When interstitial iron in alpha-GaN (charge +2, spin 2, about Cs symmetry, nucleus: Ga with 4 N at 1.84 to 2.20 Å and 1 Fe at 2.31 Å, 2.31 Å from the atom with the most spin) is calculated with PBEsol on HSE06 geometries, the quadrupole coupling eQVzz/h of ⁶⁹Ga is -56.2 MHz and the net spin on the atom (in its Voronoi cell) is -0.002 electrons.